Calculated properties

B2NbW (space group No. 1), ordered P1 structure with 60% unlike-atom pairs by r²SCAN => E_form -0.6 eV/atom
Sc6Ni2Ga3Sn (space group I4mm) by GGA-PBEsol => E_form -0.6 eV/atom
Cu4Mg2SiGeS8 (space group Amm2) by r²SCAN => E_form -0.8 eV/atom
BiCd2O6Sb (space group No. 148) by LDA => E_form -1.5 eV/atom
AuCl6CuK2 (space group No. 139) by rSCAN (remark: doubtful: it includes the strain energy of another functional's geometry) => E_form -1.2 eV/atom
AlPtSr2 (space group No. 160) by r²SCAN => E_form -0.7 eV/atom
As2BaCaMnO2Zn2 (space group No. 107) by GGA-PBEsol => E_form -1.3 eV/atom
Mo3Si8Ti (space group No. 6) by PET-MAD-S 1.6 (machine-learned potential) => E_form -0.4 eV/atom
S2Se2SnZr (space group No. 12) by LDA => E_form -1.0 eV/atom
GeNa2SnZn2 (space group No. 187) by PET-OMat-S (machine-learned potential) => E_form -0.1 eV/atom
Hf2NbTl (space group Cmcm) by PET-OMat-S (machine-learned potential) => E_form 0.0 eV/atom
Pb4Sc5 (space group No. 12) by LDA => E_form -0.5 eV/atom
Au4In3Sn3 (space group P2/c) by LDA (remark: doubtful: it includes the strain energy of another functional's geometry) => E_form -0.1 eV/atom
Ag3Pt (space group No. 194), relaxed from Cmcm by GGA-PBEsol => E_form 0.2 eV/atom
ClPTe (space group No. 156) by MACE-MPA-0+D3(BJ) (machine-learned potential) => E_form -0.2 eV/atom
BaSr3Ca4Bi4S2 (space group Amm2) by r²SCAN => E_form -1.5 eV/atom